r2SCAN+rVV10 run on Si(111) with a single hydrogen atom chemisorbed on each first-layer silicon atom, etch step (*Si)3Si(OH) + H2O2(g) → (*Si)2Si(OH)2 + *Si(OH) (H2O2 breaking the Si-Si back bond), 1.15 nm² cell finished: length of the new Si-O bond in the product (shorter of two) = 1.67 Å, length of the new Si-O bond in the product (longer of two) = 1.69 Å
r2SCAN+rVV10 run on hydroxylated HfO₂(1̄11) of the monoclinic phase, with 2.3 terminal and 2.3 bridging OH groups per nm², reaction O-H* + SiH4 → O-SiH3* + H2 (first ligand exchange), 1.31 nm² cell finished: length of the new Si-O bond in the product = 1.63 Å